Formula	Space group	Case	Functional	Remark	WF [eV]
RuCo4Al5	-	(101) thin film, ~11 Å thick ({510} of the parent cubic lattice), outermost Al replaced by Cu	GGA-PBEsol	-	4.45
Y4CoPd	C2/c	(001) surface, 10.2 Å film	r2SCAN+rVV10	-	3.05
HfTi2VO8 (010) surface	Immm, orthorhombic	9.8 Å thick film	vdW-DF2	-	5.50
Y4RuCu3	-	(110) thin film, thickness t ≈ 7 Å	r²SCAN	-	3.40
BaCoSi2 (100) surface	Pmmn, orthorhombic	5.8 Å thick film	HSE	-	3.14
LaPdIn2 (001) surface	Cmcm, orthorhombic	14.9 Å thick film	mBEEF	-	4.01
TaSn2S4Se2	-	Cl(S) center (next to 3 Sn) in a sheet, substituted fraction x = 1/12	r²SCAN	-	5.31
BaPdNiZn (11-20) surface	R3m, rhombohedral	6.5 Å thick film	N12	-	2.74
CaCu2Al (11-20) surface	R3m, rhombohedral	10.4 Å thick film	HSE12s	-	3.68
Y3Sc2	-	(001) thin film, ~8 Å thick ({11-21} of the parent hexagonal lattice), outermost Sc replaced by La	r2SCAN-L	-	2.77
ordered Zr0.25Ti0.75Te2	-	I(Te) center (next to 3 Ti) in a sheet, substituted fraction x = 1/24	r²SCAN	doubtful	4.85
AuCu (10-10) surface	R-3m, rhombohedral	12.2 Å thick film	GGA-PBEsol	-	4.95
NiCuAl4	P-3m1	(10-10) surface, 4.9 Å film	MS0	-	4.40
NiAg2Zn5 (100) surface	I4/mmm, tetragonal	10.0 Å thick film	GGA-PBEsol	-	4.49
Ru2IrSi3 (110) surface	P4/mmm, tetragonal	10.4 Å thick film	HSEsol	-	4.94
Ti5Sb3	-	(101) film, about 7 Å thick, with Zr for the outermost Ti	GGA-PBEsol	-	3.74
Zr3Ir2PdAl3 (10-10) surface	P-62m, hexagonal	6.2 Å thick film	optB88-vdW	-	3.41
Ir8Co (110) surface	I4/mmm, tetragonal	11.4 Å thick film	r²SCAN	-	5.60
K2PdS2 (100) surface	Immm, orthorhombic	5.4 Å thick film	GGA-PBEsol	doubtful	2.78
VRuIrGa (110) surface	F-43m, cubic	8.5 Å thick film	BEEF-vdW	-	4.79
ordered Hf1.5Zr0.5Rh (110) surface	P4/mmm, tetragonal	4.6 Å thick film	HSE	-	3.82
CoPt2Ni	-	(100) thin film, ~9 Å slab cut parallel to {110} of the tetragonal parent structure, with Sn occupying the outermost Pt sites	r²SCAN	doubtful	4.37
BaCuGa3 (100) surface	I4mm, tetragonal	4.4 Å thick film	r2SCAN+D3(BJ)-ATM	-	3.31
ScCu4P2 (11-20) surface	R-3m, rhombohedral	3.9 Å thick film	r²SCAN	-	4.46
La3AuGa3Ge2	P-62m	(10-10) surface, 18.9 Å film	GGA-PBEsol	-	2.61
Sc3Zr (110) surface	P4/mmm, tetragonal	11.3 Å thick film	HSE	-	2.86
Ti2NAs	R3m	(11-20) surface, 6.3 Å film	r²SCAN	-	4.17
NbMo2Se4Te2	-	Cr(Mo) center (next to 6 Se) in a sheet, substituted fraction x = 1/6	N12	doubtful: the cells may differ in a second way, such as a distortion that only some of them made, so their differences needn't come from the stated change	4.89
Zr4AsN2S (11-20) surface	P-6m2, hexagonal	6.8 Å thick film	r²SCAN	-	3.31
RuPt (11-20) surface	P-6m2, hexagonal	5.5 Å thick film	WC	-	5.05
Ti3MoC3 (001) surface	Cmcm, orthorhombic	10.7 Å thick film	r2SCAN+SOC	-	4.18
ScW (110) surface	P4/nmm, tetragonal	9.1 Å thick film	HSE	-	3.91